| compound | space group | functional | formation enthalpy [eV/atom] |
|---|---|---|---|
| Y2Ir3CuGa4 | P-4m2 | r2SCAN | -0.71 |
| CaP4O11 | No. 14 | r2SCAN | -2.48 |
| La2Pt | Cmc21 | r2SCAN | -0.88 |
| SbPoCl | No. 186 | r2SCAN+rVV10 | -0.52 |